DFT results

With r²SCAN, we obtain for a Zn atom (bonded to 4 O; 3.13 Å from the defect) at an O vacancy (charge +2; the missing O was bonded to 2 In and 1 Ga; nearest metals Ga at 1.7 Å, In at 2.5 Å, In at 2.7 Å, Zn at 3.1 Å and In at 3.4 Å) in a-InGaZnO4 (low density, 4.75 g/cc) (remark: not checked against measurements; a learned potential made the glass; without the cell's charged background, about 0.2 eV higher per unit of positive charge; with the core hole its sign may differ) a ΔEB(Zn 1s, initial state) with respect to the pristine-film Zn average of -0.09 eV and an initial-state Zn 1s core-level binding energy shift relative to the same atom in the defect-free structure of 0.47 eV.
With r2SCAN+rVV10, we obtain for the band of the symmetric N-H stretch of weakly hydrogen-bonded NH2 bonded to Si (the lower in wavenumber of 2 such; 4 modes per cell) on α-cristobalite SiO2(101) surface with 4.9 NH2/nm² (1.6 nm² cell) (remark: such values missed their lab check in r2SCAN+rVV10; one of several forms of this termination; rough for a hydrogen-bonded group) a fundamental frequency in the Morse oscillator model of 3257 cm^-1.